Simulation summary

When Hf₂InN (space group P6₃/mmc) (+1% isotropic strain within the (112̄0) plane) is calculated with r2SCAN meta-GGA, the lowest optical-branch frequency at the BZ center (negative for an imaginary mode) is 49.42 cm^-1.
When K2PtCl6-type K₂RuBr₆ is calculated with DFT (PBEsol) (remark: without LO-TO splitting), the highest optical phonon frequency at Γ is 247 cm^-1.
When Sc₂PAs (space group R3̄m) is calculated with PET-OMAD-S (machine-learned potential), the arithmetic mean of the Voigt and Reuss shear moduli is 54.75 GPa, the polycrystalline Young's modulus (Hill) is 136.5 GPa, the elastic constant C11 is 158.4 GPa, the elastic constant C12 is 45.96 GPa, the elastic constant C13 is 64.07 GPa and the elastic constant C33 is 141.9 GPa.
We ran vdW-DF2 on NbTaMo₄ (space group Cmmm) and found that its DOS near EF (about ±0.2 eV) is 0.486 states/eV per atom.
We ran HSE06+D3(BJ) on LuHCl (space group R3̄m) and found that its average volume per atom is 16.5 A^3/atom.
We ran r2SCAN meta-GGA on LaOBr (space group P4/nmm) (remark: without LO-TO splitting) and found that its highest optical phonon frequency at Γ is 455 cm^-1.
When lutetium orthoniobate (LuNbO₄) (space group P4/nbm) is calculated with DFT (PBEsol), the average volume per atom is 11.5 A^3/atom.
When KLiZnO₂ (space group P3m1) is calculated with DFT (PBEsol), the electron effective mass m* is 0.31 m0.